Calculated properties

Ru(acac)2(CO)2 adsorbed on Al-terminated RuAl(100) precovered with 2.5 CH3 per nm², 1.61 nm² cell, acac: acetylacetonate by rev-vdW-DF2 (remark: this method missed its lab check on clean surfaces) => adsorption energy (negative if bound) -4.43 eV, change in adsorption energy from the clean surface (positive if weaker) 0.08 eV